First-principles data

Within the study of a defect (r²SCAN, against HSE06's band edges), N on O's site in RbKSeO3 [P-3m1] is found to have a classical capture barrier of 1.64 eV, an acceptor PL peak energy of 2.22 eV and an energy of formation of the defect with the Fermi energy at the gap centre, in the growth limit that favours it of 3.71 eV.